Crystal & Space group & Theory & Result \\
\hline
La2CuPdO6 & P21/c & r2SCAN+U & cell volume per atom 12 Å^3/atom \\
K₄Y₃BiSe₈ & R3̄m, No. 166 & r2SCAN+rVV10 & closest Y–Se contact distance 2.88 Å; closest Bi–Se contact distance 2.94 Å; closest K–Se contact distance 3.24 Å \\
V₄NiGeC₂ & P6̄m2, No. 187 & r²SCAN & closest V–C contact distance 2.00 Å; closest V–Ni contact distance 2.54 Å; closest V–Ge contact distance 2.61 Å \\
CuMg2O3 & C2/m & r²SCAN & bulk modulus B_0 154 GPa \\
Fe₃CuAl₄ & P4/mmm, No. 123 & r²SCAN & ρλ product along the least favorable axis 31.3 ×10⁻¹⁶ Ω m² \\
Cu₃Ag₂Au₂ & C2/m, No. 12 & r²SCAN & electronic density of states N(E_F) with SO coupling 0.27 per eV per atom \\
Pt₃CuAu₂ & P3̄m1, No. 164 & r²SCAN & electronic density of states N(E_F) with SO coupling 0.48 per eV per atom \\
CoVO₄ & Cmcm, No. 63 & r2SCAN+U shifted to the HSE06 gap & zero-frequency electronic refractive index 2.34; ion-clamped dielectric constant 5.46; real refractive index (589 nm) 2.44; birefringence in the long-wavelength limit 0.116; 589 nm birefringence 0.116; constringence 17 \\
Ca₃Sn₂N₂ & I4/mmm, No. 139 & r²SCAN & reflectance at 450 nm 37 %; reflectance at 550 nm 31 %; reflectance at 633 nm 40 %; reflectance at 650 nm 43 % \\
YIrGa₃ & P2₁/m, No. 11 & r²SCAN & Ga 4p electron count per atom (filled states) 2.1; band center ε_4p − E_F of occupied Ga states -3.51 eV \\
Cs2ZrF6 & P-3m1 & r2SCAN+SOC & hole-band spin splitting 0.00 meV; linear spin-splitting coefficient for holes 0.00 eV Å; split-off gap in the conduction band 0.092 eV; energy separation of the spin-split conduction bands 0.00 meV; spin-splitting coefficient α_CB 0.00 eV Å \\
BaPt₅Ge₂ & Immm, No. 71 & r²SCAN & imaginary part of the dielectric constant due to interband transitions at 3 eV 10; imaginary part of the dielectric constant due to interband transitions at 5 eV 6.0 \\